[r2SCAN meta-GGA] amorphous-phase InGaZnO4, O atom (bonded to 2 In and 2 Zn; 3.12 Å from the defect) at an O vacancy holding two H (charge +2; as one H on metal and a hydroxyl; the missing O was bonded to 3 In and 1 Zn; nearest metals In at 2.0 Å, In at 2.3 Å, In at 2.4 Å, Zn at 2.4 Å and Zn at 3.0 Å) (remark: such values missed their lab check; a learned potential made the glass): NQCC C_Q for ¹⁷O = 4.04 MHz, asymmetry parameter of the nuclear quadrupole interaction = 0.69
[r²SCAN+rVV10] antipolar Pbca-Hf0.5Zr0.5O2 with 6.25% of the host cations replaced by lutetium and 6.25% by tantalum, fully relaxed, single Hf14Zr14Lu2Ta2O64 SQS: effective number of nearest neighbors of Ta = 6.8, average bond distance of Ta to its bonded neighbors = 2.052 Å, effective number of nearest neighbors of O = 3.4, average bond distance of O to its bonded neighbors = 2.135 Å
[r2SCAN meta-GGA] hexagonal BN, H–H complex (H_i–H_i), at the measured lattice, charge 0, atom: B with 3 N at 1.45 Å, 2.3 Å from the defect: ground-state partial charge on boron from Bader analysis = 2.22 e, change in B Bader charge relative to the perfect crystal = 0.00 e
[ωB97M-V//ωB97X-D3(BJ)] the gas-phase dissociative ionization e⁻ + Zn(MeCp)2 → Zn(MeCp)⁺ + MeCp + 2 e⁻ (remark: not checked against measurements): thermochemical threshold E_th(0 K) = 9.84 eV
[HSE06 on r²SCAN geometries] amorphous In-Ga-Zn oxide (In:Ga:Zn = 2:1:2), Ga atom (bonded to 4 O at 1.79 to 1.91 Å), defect-free, quenched sample 3 (remark: such values missed their lab check; a learned potential made the glass): quadrupole interaction constant C_Q of the ⁷¹Ga nucleus = -26.2 MHz
[LDA on r²SCAN+rVV10 geometries] short-circuited Ni(111)/wurtzite Al0.75Sc0.25N(0001)/Ni(111) capacitor, monodomain ferroelectric 8 cation layers thick, fcc Ni strained to be commensurate with it, less abundant cation ordered into zigzag chains, sharp interfaces (remark: the same calculation in HSE06 missed its lab check): E_C − E_F at the interface that the polarisation points away from = 1.73 eV, n-type Schottky barrier with polarisation pointing towards the interface = 1.99 eV, p-type Schottky barrier with polarisation pointing away from the interface = 1.81 eV, φ_Bp at the interface where P points from the film into the electrode = 1.55 eV
[r²SCAN+rVV10] wurtzite-structure ZnO with 50% of its cation sites occupied by Mg, single-domain, fully relaxed Zn24Mg24O48 supercell, one special quasi-random structure: clamped-ion term e33^(0) = -0.39 C/m2, e33 (internal-strain contribution) = 1.93 C/m2, elastic constant C33 without internal-strain relaxation = 283 GPa
[r²SCAN+rVV10] single Li atom on S-deficient freestanding monolayer 1T-ZrS2, with a closest pair of S atoms removed from the top and bottom surfaces (remark: not checked against measurements; the empty opening is metastable; assumes that the spin changes freely): cross-layer diffusion barrier starting at the landing site = 1.79 eV
[r²SCAN+rVV10] monoclinic (P21/c) ZrO2 with Al on 9.38% of the cation sites and V on 9.38% of the cation sites, stress-free, one quasi-random Zr26Al3V3O64 cell: effective number of nearest neighbors of Al = 5.1, average bond distance of Al to its bonded neighbors = 1.893 Å, effective number of nearest neighbors of Zr = 6.3, average bond distance of Zr to its bonded neighbors = 2.121 Å, effective number of nearest neighbors of V = 4.4, average bond distance of V to its bonded neighbors = 1.800 Å
[r²SCAN+rVV10] polar orthorhombic (Pca21) Hf0.25Zr0.75O2 with Ce on 3.12% of the cation sites, stress-free, one quasi-random Zr24Hf7CeO64 cell, uniform polarization reversal with oxygen crossing the cation planes, through Pbcm: transition-state volume per cation = 33.10 Å3, computed electronic band gap (at the transition state) = 2.46 eV
[r²SCAN+rVV10] vitreous Si3N4, reaction Si-N + H2S → Si-SH + H-N of one molecule with one Si-N bond, at one 1.78 Å bond picked for a low transition state, with the attacked Si bonded to 4 N, and the leaving N to 3 Si at angles of 108° and 112° to the bond, before the molecule comes (remark: a learned potential made the glass): net Bader charge of the silicon atom under attack = 3.08 e, net Bader charge on the departing N = -2.28 e
[LDA on r²SCAN+rVV10 geometries] the 180° domain wall on (31-40) in wurtzite ZnO, an IDB* with a kink every 3½ cells, whose step moves those kinks, at -4% biaxial strain across the polar axis (remark: not checked against measurements): areal energy density of the domain wall = 267.5 mJ/m², E_a for one-step motion of the whole domain wall, per unit area = 119.9 mJ/m²
[RPBE] single Ru adatom on the Mo_0.75In_0.25 top layer of Mo(110) (remark: not checked against measurements; the added element's arrangement is assumed): lowest-barrier direction's hop activation energy = 1.420 eV, E_exch, barrier for swapping with a top-layer atom = 1.680 eV
[HSE06 on r²SCAN geometries] amorphous In-Ga-Zn oxide (In:Ga:Zn = 2:1:3), In atom (bonded to 6 O; 3.05 Å from the defect) at interstitial H (charge +1; as a hydroxyl; nearest metals Ga at 2.4 Å, In at 2.6 Å, In at 2.7 Å, In at 2.8 Å and In at 3.1 Å) (remark: such values missed their lab check, which had only other elements; a learned potential made the glass): ¹¹⁵In NQCC (C_Q) = 229 MHz
[B2GP-PLYP-D3(BJ)//ωB97X-D3(BJ)] dissociative ionization of gaseous Y(OH) to Y + OH⁺ + 2 e⁻ by electron impact (remark: not checked against measurements; an atom's spin-orbit lowering may be too small): thermochemical threshold E_th(0 K) = 18.60 eV
[LAK on r²SCAN geometries] a-InGaZnO (In:Ga:Zn = 1:3:6), Zn atom (bonded to 3 O; to 4 O without the defect; 2.49 Å from the defect) at an O vacancy holding two H (charge +2; as one H on metal and a hydroxyl; the missing O was bonded to 1 In, 1 Ga and 1 Zn; nearest metals Ga at 2.1 Å, Zn at 2.5 Å, In at 2.7 Å, Zn at 3.3 Å and Ga at 3.5 Å) (remark: such values missed their lab check; a learned potential made the glass): ⁶⁷Zn quadrupolar coupling constant C_Q = 48.3 MHz